Calculated properties

vacancy-ordered double perovskite cesium hexachloromolybdate(IV) [Fm-3m] was studied in GGA-PBE, where its net magnetic moment equals 0.22 μB/atom. Within GGA-PBE, the (010) facet of monoclinic AlInO3 [Cc] (film thickness 6.1 Å) is found to have a computed band gap of 2.03 eV. Within PBE0@PBE, a freestanding sheet of monoclinic MoTe4W [C2/m] (1L nanosheet) is found to have a computed smallest direct gap of 2.159 eV. A freestanding sheet of rhombohedral GaSbSe2Te [R3m] (2 monolayers) was studied in PBE+D3(BJ) (remark: doubtful), where its work function equals 4.18 eV.